Calculated properties

Within DFT (PBEsol), WCo$_{2}$Ni (P4/mmm) (remark: doubtful: the average over energy may be far from the value at the Fermi level itself, and can even change the other way) is found to have a DOS near E$_{F}$ (about ±0.2 eV) of 0.517 states/eV per atom.